Computed values

At the LDA level, chalcopyrite AgGaS2 (110) [I-42d] (d_slab = 4.0 Å) shows an ionization potential of 6.49 eV.

According to HSE, Ba2CuN2 [I4/mmm] has a density of states within about 0.4 eV of the Fermi level of 0.492 states/eV per atom.

According to GGA-PBEsol, cerium incorporated on the barium sublattice in cubic BaSnO3 (1 out of 8) (remark: doubtful) has a substitution energy of 0.18 eV.

At the vdW-DF-cx level, tantalum incorporated on the hafnium sublattice in Hf4Co7Ge6 [Im-3m] (1 out of 8) shows a density of states within about 0.4 eV of the Fermi level of 0.578 states/eV per atom.

At the GGA-PBEsol level, IrPTe (001) [P21/c] (d_slab = 12.1 Å) shows an electron affinity of 4.66 eV.

According to LDA (VWN), Rh2CoAl3 (101) [P4/mmm] (d_slab = 11.1 Å) has a calculated band gap of 0.00 eV.

According to vdW-DF2, Sc4Au2AgGa (11-20) [R-3m] (d_slab = 9.5 Å) (remark: doubtful: it includes the strain energy of another functional's geometry) has a surface energy of 0.91 J/m².

At the HSE12s level, fluorine incorporated on the carbon sublattice (next to 2 Hf, 1 Mo and 3 Zr) in HfZr2MoC4 [P-1] (1 out of 16) (remark: doubtful: the cell isn't fully relaxed) shows a density of states within about 0.4 eV of the Fermi level of 0.193 states/eV per atom.